Simulation summary

With PET-MAD, we obtain for Li3Ni2 (0001) (space group R-3m) a non-dissociative N2 adsorption energy for structures optimised and evaluated with a machine-learning interatomic potential of -0.71 eV.